DFT results

| compound | symmetry | case | theory | μh (AMSET, 300 K) [cm²/(V s)] | hole mobility μh at 300 K along the second-highest-mobility axis (AMSET) [cm²/(V s)] | polar optical phonon (POP) fraction of intrinsic hole scattering at 300 K [%] | intrinsic hole–polar-phonon scattering rate at 300 K [per ps] | μh (p = 10¹⁹ cm⁻³, 300 K, AMSET) [cm²/(V s)] | AMSET electrical conductivity at 300 K for a hole concentration of 10¹⁹ cm⁻³ [S/cm] |
|---|---|---|---|---|---|---|---|---|---|
| Cu₂Mg₂Se₃ | R3̄m | temperature: 300, bands: hse06, carriers: holes, doping: 19 | AMSET (r²SCAN's bands fitted to HSE06's, with spin-orbit coupling) | 15 | 20 | 98 | 102.2 | 22 | 35 |